Computed values

We ran DFT (PBE) on La3Y2NiPb3 (P63/mcm, #193) and found that its density is 7.78 g/cm³, its energy above competing phases is 52 meV/atom, its cohesive energy is 4.38 eV/atom and its states at Fermi level is 1.13 per eV per atom. When Be2(SO4)F2 (I-42d, #122) is calculated with DFT (PBE), the density is 2.21 g/cm³, the energy above competing phases is 0 meV/atom and the cohesive energy is 5.11 eV/atom. When MoOCl2 (C2/m) is calculated with r2SCAN+rVV10, the density is 4.01 g/cm³, the energy above competing phases is -18 meV/atom, the cohesive energy is 4.44 eV/atom and the states at Fermi level is 0.28 per eV per atom. As measured, MoOCl2 (C2/m) has a density of 3.9 g/cm³ (monoclinic). When Li2PrSb2 (P4/nmm, #129) is calculated with r2SCAN+rVV10, the density is 5.67 g/cm³, the energy above competing phases is 123 meV/atom and the states at Fermi level is 0.17 per eV per atom. We ran r2SCAN+U on Sr2FeSbO6 (P21/m, #11) and found that its density is 5.94 g/cm³ and its energy above competing phases is 23 meV/atom. When Rb2PtI2Br4 (I4/mmm, #139) is calculated with r2SCAN+rVV10, the density is 5.15 g/cm³, the energy above competing phases is 9 meV/atom and the cohesive energy is 2.93 eV/atom. We ran DFT (PBEsol) on FrRbHfF6 (Cm) and found that its density is 4.51 g/cm³. We ran r2SCAN+rVV10 on metaboric acid (HBO2) (Pna21, #33) and found that its density is 2.73 g/cm³ and its cohesive energy is 5.57 eV/atom. Measurements on HBO2 (phase not stated) find a density of 2.486 g/cm³. When SmTiO3Cl (C2/m, #12) is calculated with DFT (PBE), the density is 4.90 g/cm³ and the energy above competing phases is -15 meV/atom. When ZrW15 (Pm-3m, #221) (no spin) is calculated with DFT (PBE), the density is 18.05 g/cm³, the cohesive energy is 8.25 eV/atom and the states at Fermi level is 0.41 per eV per atom. We ran r2SCAN+rVV10 on Fe2CoIr (Fm-3m, #225) and found that its density is 11.98 g/cm³, its energy above competing phases is 28 meV/atom, its cohesive energy is 5.78 eV/atom and its states at Fermi level is 0.64 per eV per atom. We ran r2SCAN+rVV10 on LiTlCl2 (P63mc) and found that its density is 4.53 g/cm³, its energy above competing phases is 84 meV/atom and its cohesive energy is 3.24 eV/atom. We ran r2SCAN+rVV10 on CaMg4CdN4 (P-3m1) and found that its density is 3.98 g/cm³, its energy above competing phases is 115 meV/atom and its cohesive energy is 3.73 eV/atom. When gallium(II) selenide (GaSe) (Fm-3m, #225) is calculated with DFT (PBE), the density is 5.81 g/cm³, the energy above competing phases is 225 meV/atom, the cohesive energy is 2.99 eV/atom and the states at Fermi level is 0.43 per eV per atom. In experiments on GaSe (hexagonal), the density is 5.03 g/cm³ (300 K). When MgCd3Se4 (I-42m) is calculated with r2SCAN+rVV10, the density is 5.06 g/cm³, the energy above competing phases is 7 meV/atom and the cohesive energy is 2.98 eV/atom. When TaIrAs (Pnma) is calculated with r2SCAN meta-GGA, the density is 15.95 g/cm³, the energy above competing phases is 358 meV/atom, the cohesive energy is 6.29 eV/atom and the states at Fermi level is 0.70 per eV per atom.